Q: What does r2SCAN give for Pb substituting for Pt in Pt2Si3 in P63/mmc (25% Pb)?
A: The density of electronic states g(E) within roughly 0.4 eV on either side of the Fermi level is 0.282 states/eV per atom.